Computed values

formula & system & functional & result \\
\hline
gas-phase protonolysis TS for MoCl2I3 + HI → MoClI4 + HCl & doublet path & ωB97X-D3(BJ) & Mo-Cl distance (breaking bond) 2.50 Å; Mo-Cl Mayer bond order (breaking bond) 0.71; H-I distance (breaking bond) 1.79 Å; H-I Mayer bond order (breaking bond) 0.59; Mo-I distance (forming bond) 2.93 Å; Mo-I Mayer bond order (forming bond) 0.61 \\
reaction of MoO(CH3O)Cl3 with CH3OH to form MoO(CH3O)2Cl2 and HCl in the gas phase & - & ωB97X-D3(BJ) & Mo-Cl distance (reacting bond in the first reactant) 2.30 Å; Mo-Cl Mayer bond order (reacting bond in the first reactant) 1.00; Hirshfeld charge on the Mo in the first reactant 0.86 e; H-O distance (reacting bond in the second reactant) 0.96 Å; H-O Mayer bond order (reacting bond in the second reactant) 0.98 \\
the reactant complex of the gas-phase ligand exchange MoCl5 + Al(N(CH3)2)3 → Mo(N(CH3)2)Cl4 + Al(N(CH3)2)2Cl & doublet & ωB97X-D3(BJ) & Mo-Cl distance (bond that the reaction breaks) 2.33 Å; Mo-Cl Mayer bond order (bond that the reaction breaks) 0.95; Al-N distance (bond that the reaction breaks) 1.79 Å; Al-N Mayer bond order (bond that the reaction breaks) 1.09; Mo-N distance (bond that the reaction forms) 3.91 Å; Mo-N Mayer bond order (bond that the reaction forms) 0.00 \\